First-principles data

Compound  System  Theory  Remark  Result
methyl-terminated amorphous SiO2 with residual OH (2.8 Si-CH3 and 1.4 OH per nm²), a model of SiOCH  reaction RuCpEt(CO)2 → Ru(C5H5)Et(CO)* + CO (RuCpEt(CO)2 = dicarbonyl(cyclopentadienyl)(ethyl)ruthenium) at a full inhibitor layer of acetic acid (bound by AcOH + OH* → C2H3O2* + H2O; 0.7 per nm²), A = 1.45 nm² per cell  optB88-vdW//r2SCAN+rVV10  not checked against measurements; one patch of a glass that a learned potential made; the slab may have a lower form  ΔE_rxn (separated reactants → adsorbed products) 1.14 eV; overall reaction energy, separated reactants to separated products 1.48 eV
loss of one H atom from adsorbed BH2Cl to the Rh(111) surface, leaving BHCl* and H*  -  optB88-vdW//rev-vdW-DF2  not checked against measurements  reaction energy relative to isolated adsorbed species, without coadsorbate interactions 0.19 eV
Ru(0001)-(2×2)-O (0.25 ML, hcp sites)  reaction aniline → C6H6N* + H* (by C-H scission, on the surface's metal atoms), A = 1.01 nm² per cell  RPBE//r2SCAN+rVV10  not checked against measurements  energy change from isolated reactants to adsorbed products, surface annealed 0.44 eV
surface reaction CH3CH(ads) + O(ads) → CH3C(ads) + OH(ads) on Mo(111)  -  r2SCAN+rVV10//rev-vdW-DF2  not checked against measurements  reaction energy relative to isolated adsorbed species, without coadsorbate interactions -0.06 eV
reaction Ti(N(CH3)2)* → Ti(CH3NCH2)* + H* on Si-terminated TiSi(210) (axes b < c < a)  -  r2SCAN+rVV10//rev-vdW-DF2  this method puts whole depositions too far uphill  reaction energy relative to isolated adsorbed species, without coadsorbate interactions 0.34 eV
reaction Al(N(CH3)2)I* → AlI* + N(CH3)2* on Al-terminated θ-CuAl2(001)  -  RPBE//rev-vdW-DF2  this method puts whole depositions too far uphill  reaction energy relative to isolated adsorbed species, without coadsorbate interactions 0.65 eV
H/Si(001)-(2×1), H-covered everywhere but the reaction site  reaction I* + H* → HI(g) (recombinative desorption) at the two atoms of one dimer (Ge-I and Ge-H), A = 2.36 nm² per surface cell  HSE06-D3(BJ)//r2SCAN+rVV10 with a ωB97M-V cluster correction  not checked against measurements  energy change of reaction, final state = separated products 2.61 eV
decomposition of surface-bound CH3C(CH3)CH3 to CH3C(CH2)CH3* and H* on Ru/Si-terminated CsCl-type RuSi (110)  -  optB88-vdW//rev-vdW-DF2  not checked against measurements  reaction energy relative to isolated adsorbed species, without coadsorbate interactions 0.13 eV
RuCl(CO)3(a) → Ru(CO)3(a) + Cl(a) on the Al-terminated (100) face of RuAl  -  r2SCAN+rVV10//rev-vdW-DF2  this method puts whole depositions too far uphill  reaction energy relative to isolated adsorbed species, without coadsorbate interactions -1.23 eV
reaction Ir(acac)* → Ir(CH3C(O)CC(CH3)O)* + H* on Ir(111)  acac: acetylacetonate  r2SCAN+rVV10//rev-vdW-DF2  this method puts whole depositions too far uphill  reaction energy relative to isolated adsorbed species, without coadsorbate interactions -0.25 eV
the reaction Ir(Me-amd)(CO)2* → Ir(CO)2* + Me-amd* on Al/Ir-terminated IrAl(110)  Me-amd: N,N'-dimethylacetamidinate  optB88-vdW//rev-vdW-DF2  this method puts whole depositions too far uphill  reaction energy relative to isolated adsorbed species, without coadsorbate interactions -0.33 eV
bare copper(111)  reaction Hf(NO3)4 → HfN4O12* (with its ring open) at a full inhibitor layer of butanethiol (bound by BuSH → C4H9S* + ½ H2; 6.1 per nm²), A = 1.48 nm² per cell  rev-vdW-DF2//r2SCAN+rVV10  not checked against measurements; a product has no bond to the surface, and might desorb; a surface atom is drawn up, over an unknown barrier  ΔE_rxn (separated reactants → adsorbed products) 0.54 eV
a-WO3 surface (4.1 OH nm⁻²) representing the native oxide of tungsten  reaction HfCp(OMe)3 → Hf(C5H5)(OMe)2* + OMe* (HfCp(OMe)3 = (cyclopentadienyl)trimethoxohafnium), A = 1.46 nm² per cell  rev-vdW-DF2//r2SCAN+rVV10  not checked against measurements; one patch of a glass that a learned potential made; other bonds change too  ΔE_rxn (separated reactants → adsorbed products) -1.39 eV
Langmuir–Hinshelwood step Ti(CH3CH(CH2)CH3)(CH3)Cl2(ad) + H(ad) → Ti(CH3)Cl2(ad) + CH3CH(CH3)CH3(ad) on Al3Ti(110) with Al termination  -  RPBE//rev-vdW-DF2  this method puts whole depositions too far uphill  reaction energy relative to isolated adsorbed species, without coadsorbate interactions -0.92 eV
a-Si3N4 with an areal density of 4.3 per nm² for NH2 and 4.3 per nm² for NH  reaction aniline → NHPh* + H* (by N-H scission, opening one of the surface's Si-N bonds), A = 1.16 nm² per cell  ωB97M-V//r2SCAN+rVV10  not checked against measurements; its edge-sharing tetrahedra may be unusually reactive; one patch of a glass that a learned potential made; the slab has a lower form  ΔE_rxn (separated reactants → adsorbed products) -0.74 eV
CH2C(CH)O(a) → CH2CCH(a) + O(a) on the Si-terminated (111) face of NiSi2  -  optB88-vdW//rev-vdW-DF2  not checked against measurements  reaction energy relative to isolated adsorbed species, without coadsorbate interactions 0.34 eV
surface reaction CH3CCH_ads → CH3CC_ads + H_ads on NiAl(110), Al/Ni termination  -  RPBE//rev-vdW-DF2  not checked against measurements  reaction energy relative to isolated adsorbed species, without coadsorbate interactions 0.50 eV
dissociation of an adsorbed C6 chain into CCCCC* and C* on the Si-terminated NbSi2(10-12) surface  chain-C6: a chain of bare carbon atoms  rev-vdW-DF2  not checked against measurements  reaction energy relative to isolated adsorbed species, without coadsorbate interactions 0.74 eV
the reaction CH3CH(CH3)OH* → CH3CH(CH3)O* + H* on Si-terminated C54-TiSi2(111)  -  rev-vdW-DF2  not checked against measurements  reaction energy relative to isolated adsorbed species, without coadsorbate interactions -0.85 eV
TiN(111) terminated by a full O overlayer where the next N plane would sit, with one H per three O  reaction O-H* + Hf(NO3)4 → O-Hf(NO3)3* + HNO3, A = 0.93 nm² per cell  optB88-vdW//r2SCAN+rVV10  not checked against measurements  overall reaction energy, separated reactants to separated products -0.82 eV; ΔEr for non-interacting reactants going to non-interacting products, with the surface annealed -0.92 eV
the reaction CpH* → (Cp)* + H* on Mo/N-terminated β-Mo2N(001)  -  optB88-vdW//rev-vdW-DF2  not checked against measurements  reaction energy relative to isolated adsorbed species, without coadsorbate interactions 0.15 eV
the reaction SiI4* → SiI3* + I* on Si-terminated tetragonal MoSi2(112)  -  optB88-vdW//rev-vdW-DF2  not checked against measurements; an adsorbate has partly split  reaction energy relative to isolated adsorbed species, without coadsorbate interactions -0.48 eV
porous organosilica glass (SiCOH) with Me/Si = 2/3 (simulation cell: Si27C18O45H54)  reaction Si-CH3 + HCl → Si-Cl + CH4 of one molecule with one Si-CH3 bond, at one 1.84 Å bond picked for a low transition state, with the attacked Si bonded to O at 1.62, O at 1.62, O at 1.63 and C at 1.84 Å, and the leaving C to 3 H and 1 Si at angles of 111°, 111° and 112° to the bond  PBE0-D3(BJ) on r2SCAN+rVV10 geometries  the same calculation in r2SCAN+rVV10 missed its lab check on reaction energies; the glass is a bond-switching model  final-state energy relative to the free reactant molecule and pristine glass (by-product in the gas phase, negative if exoergic) -1.01 eV
CCHCC* dissociation into CHC* and C2* on the Al/Co-terminated CoAl(110) surface  -  optB88-vdW//rev-vdW-DF2  not checked against measurements; the program warned about an electronic state  reaction energy relative to isolated adsorbed species, without coadsorbate interactions 0.37 eV
hydrogen-free a-SiOC containing 9 at.% carbon (Si42C10O64 cell)  reaction Si-O + NH3 → Si-NH2 + H-O of one molecule with one Si-O bond, for one representative 1.61 Å Si–O bond, attacked Si coordinated by 4 O, leaving O by 2 Si, Si–O–Si angle 122°  r2SCAN on r2SCAN+rVV10 geometries  the same calculation in r2SCAN+rVV10 missed its lab check on reaction energies; the glass is a bond-switching model; other bonds change too  ΔrE relative to the infinitely separated molecule and glass, negative if exoergic 1.19 eV
clean InAs(110)  reaction Sb (adatom) + As (top layer) → Sb (top layer) + As (adatom) (an adatom's exchange into the top layer), 1.57 nm² cell  rev-vdW-DF2//r2SCAN+rVV10  not checked against measurements  energy change of the reaction 0.35 eV
a-HfO2 with 6.7 F/nm²  reaction MoF6 → MoF5* + F* (with one of the surface's O pulled off it and onto the Mo in the product's settled form), A = 1.19 nm² per cell  optB88-vdW//r2SCAN+rVV10  not checked against measurements; one patch of a glass that a learned potential made; the slab has a lower form  energy change from isolated reactants to adsorbed products, surface annealed -2.11 eV
Cl/Si(001)-(2×1), Cl-covered everywhere but the reaction site  reaction BH3(g) → BH2* + H* (dissociative adsorption) at the two atoms of one dimer (bare Si and bare Si), A = 2.36 nm² per surface cell  r2SCAN+rVV10  not checked against measurements  energy of the product relative to the separated reactants -2.33 eV
La2O3(0001) (hexagonal, hydroxylated, 10.0 OH/nm²)  reaction OH* + aniline → NHPh* + H2O, A = 1.20 nm² per cell  r2SCAN+rVV10  not checked against measurements; the slab has a lower form; the surface has many forms, and lower ones may exist  ΔE_rxn (separated reactants → adsorbed products) -0.76 eV; overall reaction energy, separated reactants to separated products 0.62 eV; byproduct desorption energy, E_des 1.38 eV
SiF2I(ads) → SiF2(ads) + I(ads) on NiSi(010) (Ni/Si termination, b < a < c)  -  r2SCAN+rVV10//rev-vdW-DF2  not checked against measurements  reaction energy relative to isolated adsorbed species, without coadsorbate interactions -0.68 eV
reaction Sc(N(CH3)2)* → Sc(CH3NCH2)* + H* on Al/Sc-terminated Al3Sc(111)  -  RPBE//rev-vdW-DF2  this method puts whole depositions too far uphill  reaction energy relative to isolated adsorbed species, without coadsorbate interactions 0.17 eV
AlN(0001) surface terminated by NH2 on three quarters of the top Al and by NH3 on the remaining quarter  reaction Mo(MeCp)(CO)2(NO) → Mo(MeCp)(CO)(NO)* + CO (Mo(MeCp)(CO)2(NO) = dicarbonyl(methylcyclopentadienyl)(nitrosyl)molybdenum), A = 1.00 nm² per cell  rev-vdW-DF2//r2SCAN+rVV10  not checked against measurements; the polar slab has an unscreened field  ΔE_rxn (separated reactants → adsorbed products) 0.64 eV; overall reaction energy, separated reactants to separated products 0.83 eV; byproduct desorption energy, E_des 0.18 eV